We ran PBEsol on PtIr$_3$Si$_4$ in P4/mmm and found that its volume is 13.3 Å3/atom. When InPt$_5$ in P$\bar{6}$2m (biaxial ε$_∥$ = +1.6%, (0001) plane) is calculated with HSE06, the frequency of the lowest Γ-point optical mode (negative values denote imaginary frequencies) is 63.78 1/cm. We ran mTASK on ordered InP$_{0.25}$As$_{0.5}$Sb$_{0.25}$ in I$\bar{4}$ and found that its hole effective mass (harmonic mean over directions) is 0.103 m_0. When In3GaPSb3 in R3m is calculated with PET-MAD-S 1.6 (machine-learned potential), the frequency of the lowest Γ-point optical mode (negative values denote imaginary frequencies) is 31.45 1/cm. We ran r2SCAN on 15R-SiC in R3m (-1.6% axial strain in the [11$\bar{2}$0] direction) (remark: without LO-TO splitting) and found that its highest optical phonon frequency at Γ is 952 1/cm. Experimentally, unstrained SiC (15R, R3m) has a highest zone-centre phonon of 965 cm⁻¹ (Raman). When GaIn$_2$Ir$_3$Hf$_3$Mg$_3$ in Imm2 is calculated with LDA (remark: doubtful: it includes the strain energy of another functional's geometry), the heat of formation is -0.52 eV/atom. We ran HSE06 on ordered Cd$_{0.75}$Hg$_{0.25}$Te in Pmm2 and found that its calculated band gap E$_g$ is 1.06 eV. Experimentally, Cd0.75Hg0.25Te (alloy, F-43m) has an optical gap of 1.15 eV (film, electrodeposited as x = 0.72, annealed at 300 C with Hg loss, optical absorption). When Ti$_3$Si$_4$C$_7$ in R3m (biaxial ε$_∥$ = -2%, (10$\bar{1}$0) plane) is calculated with BEEF-vdW, the E$_{strained}$ − E$_{unstrained}$ is 12.29 meV/atom and the average in-plane stress (σ$_{xx}$ + σ$_{yy}$)/2 (tensile > 0) is -8.578 GPa. We ran PET-MAD-S 1.6 (machine-learned potential) on CaOF in C2/m and found that its Voigt–Reuss–Hill shear modulus is 42.41 GPa, its Young's modulus E in the Hill approximation is 110.1 GPa, its ν$_{VRH}$ is 0.297, its longitudinal wave speed c$_L$ in a polycrystal is 6.817 km s⁻¹, its v$_t$ (polycrystal) is 3.661 km s⁻¹ and its θ$_D$^el is 515.9 K. When LiSe$_8$ in C2/m is calculated with rVV10, the volume is 26.4 Å3/atom. When Al$_9$Cu$_2$Sr in P6/mmm is calculated with HSE06, the electronic density of states near the Fermi level (within about 0.4 eV) is 0.325 states/eV per atom. When GaInScN$_3$ in P3m1 (-0.75% axial strain in the [0001] direction) is calculated with MACE-MPA-0 (machine-learned potential), the E$_{strained}$ − E$_{unstrained}$ is 0.639 meV/atom and the σ (uniaxial, tension positive) is -2.389 GPa.